Calculated properties

Calculations on orthorhombic ErHf2Zr [#25] with PBEsol yield a total magnetic moment per atom of 0.66 μB per atom. Calculations on NiRu [P4/mmm] (on the lattice of NiFe) with AM05+SOC yield a total magnetic moment per atom of 0.00 μB per atom. Calculations on Mn5FeSn2 [Amm2] (at 15 GPa) with rVV10 yield a total magnetic moment per atom of 1.14 μB per atom. With r²SCAN, we obtain for hexagonal CrAs [#194] a total magnetic moment per atom of 1.48 μB per atom. Experimentally, CrAs (zincblende, F-43m) has a saturation moment per atom of 1.5 μB (film, 300 K, epitaxial on GaAs(001), field in plane, SQUID magnetometry). With PBE, we obtain for hexagonal ScMn6Ge6 [#191] a total magnetic moment per atom of 0.90 μB per atom. Calculations on Cr2Nb2C3Si [P3m1] (+1% biaxial strain in the (0001) plane) with PBEsol (remark: doubtful) yield a total magnetic moment per atom of 0.20 μB per atom. With LDA, we obtain for rhombohedral CoCu [#166] a total magnetic moment per atom of 0.72 μB per atom. Calculations on tetragonal CoCuAl2 [#123] (+3% uniaxial strain parallel to [001]) with LDA yield a total magnetic moment per atom of 0.00 μB per atom. Calculations on orthorhombic Co3Pd [#47] with PBEsol yield a total magnetic moment per atom of 1.37 μB per atom. With PBE, we obtain for monoclinic Na2CoPbO4 [#12] a total magnetic moment per atom of 0.38 μB per atom. Calculations on monoclinic PtNi5 [#10] (uniaxial strain ∥ [010]: +2.25%, transverse dimensions constant) with PBE yield a total magnetic moment per atom of 0.60 μB per atom. With PBE, we obtain for ScBi2FeO6 [R3] (+3% biaxial strain in the (0001) plane, other dimensions held) a total magnetic moment per atom of 0.50 μB per atom. With PBE+U, we obtain for tetragonal La3GdO4Br4 [#99] a total magnetic moment per atom of 0.58 μB per atom. With r²SCAN, we obtain for monoclinic Cs5KFe2O5 [#8] a total magnetic moment per atom of 0.00 μB per atom. With PBEsol, we obtain for La3TiAl2O9 [P4/mmm] a total magnetic moment per atom of 0.05 μB per atom. With r²SCAN, we obtain for cubic Mn4Sn4O13 [#216] a total magnetic moment per atom of 0.48 μB per atom. With LDA, we obtain for LiNbO3-type MnTiO3 (+3% equibiaxial strain in (0001)) a total magnetic moment per atom of 0.00 μB per atom. With AM05, we obtain for hexagonal VNbC2 [#187] (-3% equibiaxial strain in (0001)) a total magnetic moment per atom of 0.00 μB per atom. With r²SCAN, we obtain for trigonal Ti2CrN3 [#164] (+4.5% uniaxial strain parallel to [0001]) a total magnetic moment per atom of 0.41 μB per atom. With rSCAN, we obtain for orthorhombic LiFeNb2O6 [#25] (at 8 gigapascals) a total magnetic moment per atom of 0.31 μB per atom. With WC, we obtain for cubic NiCu3 [#221] (at the lattice parameters of PtCu3) a total magnetic moment per atom of 0.00 μB per atom. Calculations on VO2(R) (at 3 gigapascals) with PBE yield a total magnetic moment per atom of 0.33 μB per atom. Calculations on tetragonal Gd2NiGa12 [#125] with PBE+U yield a total magnetic moment per atom of 0.00 μB per atom. Calculations on Ba3YFeO6 [R-3c] with r²SCAN yield a total magnetic moment per atom of 0.46 μB per atom. With PBE, we obtain for trigonal Co3Ag2Cu [#156] (-1.6% equibiaxial strain in (0001)) a total magnetic moment per atom of 0.81 μB per atom. With PBE+U, we obtain for LaBiFe2O6 [P4/mmm] a total magnetic moment per atom of 0.99 μB per atom. With PBE+U, we obtain for trigonal LiPbFeF6 [#163] a total magnetic moment per atom of 0.00 μB per atom. With PBEsol, we obtain for tetragonal MoTiTe4 [#123] (+0.75% equibiaxial strain in (001)) a total magnetic moment per atom of 0.40 μB per atom. Calculations on a 2D sheet of VTe2 (in-plane uniaxial ε = +2.25%, ⊥ shortest lattice translation) with LDA yield a total magnetic moment per atom of 0.21 μB per atom. With PBEsol, we obtain for FeMnSSe [R3m] (-2.4% biaxial strain in the (10-10) plane) a total magnetic moment per atom of 1.24 μB per atom. With PBEsol, we obtain for cubic Mn3NiN [#221] (+0.75% uniaxial strain parallel to [001]) a total magnetic moment per atom of 1.44 μB per atom. Calculations on monoclinic HfMo2TiO8 [#10] (+1.5% uniaxial strain parallel to [001]) with r2SCAN+D3(BJ) yield a total magnetic moment per atom of 0.33 μB per atom.